Computed values

Compound, Case, Theory, Result
[SiF4(OH)2]2- in aqueous media, "octahedral, singlet", B3LYP-D4/C-PCM with 12 explicit outer waters, "av. Si–F bond distance 1.726 Å; mean Si–O(hydroxo) distance 1.768 Å; H-bond count with outer waters (solute as donor) 1; hydrogen-bond number N_HB (donor: outer waters, acceptor: solute) 7"
[SiF4(OH)(H2O)]⁻ anion in water, "octahedral, singlet", B3LYP-D4/C-PCM with 12 explicit outer waters, "av. Si–F bond distance 1.712 Å; mean Si–O(hydroxo) distance 1.718 Å; average Si–OH₂ bond length 1.870 Å; H-bond count with outer waters (solute as donor) 3; hydrogen-bond number N_HB (donor: outer waters, acceptor: solute) 5"